Computed values

When the recoil ejection of GeBr from the surface of p(2×2)-reconstructed Ge(100) slab (initially adsorbate-free, tilted dimers) with HBr added at an areal density of 0.8 nm⁻² (kick along the outward normal to the group GeBr as a whole, which has 3 Ge-Ge bonds to the surface and whose Ge lies 2.23 Å below the highest atom, 1.28 nm² cell at 0 K, one trajectory after a recoil of 7.327 eV) is calculated with r²SCAN molecular dynamics, the maximum slab-atom displacement d_max as the GeBr clears the surface is 1.36 Å.